Computed values

When barium lanthanum iron oxide (Ba2LaFe3O9) [P-3m1] (+2% uniaxial deformation along [11-20]) is calculated with DFT-LDA, the net moment is 0.6 μB/atom.
We ran DFT (PBEsol) on the Pd-Fe compound PdFe [C2/m] and found that its net moment is 1.6 μB/atom. As measured, PdFe (disordered fcc, Fm-3m) has a saturation moment per atom of 1.5 μB (298 K, atomically disordered).
We ran DFT (PBEsol) on the Ru-Co compound RuCo5 [Amm2] (-3% equibiaxial strain in (100)) and found that its net moment is 1.1 μB/atom.
We ran DFT (PBEsol) on copper silver fluoride (Cu2AgF3) [P-3m1] and found that its net moment is 0.1 μB/atom.